Calculated properties

* SnGe3 (space group P3m1), (11-20) surface, 4.2 Å film, hydrogen-capped: PBEsol E_surf with the bulk solid and H₂ molecules as reference states 0.346 J m-2
* trigonal Tl₃Al₃P₃SbAs₂ (space group P31m), neutral Tl vacancy (next to 3 P and 1 Sb), 36-atom simulation cell: PBEsol mean radial displacement of the defect's first coordination shell (positive outward) -0.301 Å, maximum atomic displacement in the host lattice 0.329 Å